Calculations on a neutral molybdenum monovacancy in Chevrel-phase YMo6Se8 (pure-element reservoirs, 30-atom supercell) with DFT (r2SCAN) yield a formation energy of 2.3 eV.
Calculations on a neutral rhodium antisite on the hafnium site in intermetallic HfRh2Zn (space group Fm-3m) (pure-element reservoirs, 32-atom supercell) with PET-OMat-S (machine-learned potential) yield a formation energy of 3.4 eV.
Calculations on a neutral calcium antisite on the bismuth site (next to 6 Bi, 4 Ca and 2 In) in intermetallic Ca2InBi5 (space group I4/mmm) (pure-element reservoirs, 32-atom supercell) with hybrid DFT (HSE06) (remark: doubtful: it includes the strain energy of another functional's geometry) yield a formation energy of -0.8 eV.
With DFT (r2SCAN), we obtain for a neutral Se-on-Cd antisite (site 5 of 6) in Cd8Se7Te (space group Pm) (32-atom cell, from the pure elements) a formation energy of 3.1 eV.
With r2SCAN+SOC, we obtain for a neutral tellurium antisite on the cadmium site (next to 1 Se and 3 Te) in MgCd3SeTe3 (space group P3m1) (pure-element reservoirs, 32-atom supercell) (remark: doubtful: it includes the strain energy of another functional's geometry) a formation energy of 2.6 eV.
Calculations on a neutral Ti vacancy in HfTiO4 (space group Pnc2) (24-atom cell, from the pure elements) with AM05 (remark: doubtful: it includes the strain energy of another functional's geometry) yield a formation energy of 16.2 eV.
With hybrid DFT (HSE06), we obtain for a neutral H interstitial in IrB (space group P63/mmc) (32-atom cell, Ir-rich) (remark: doubtful: it includes the strain energy of another functional's geometry) a formation energy of 2.2 eV.
Calculations on a neutral thallium interstitial in NaTlSbCl6 (space group P312) (pure-element reservoirs, 27-atom supercell) with DFT (r2SCAN) yield a formation energy of -2.0 eV.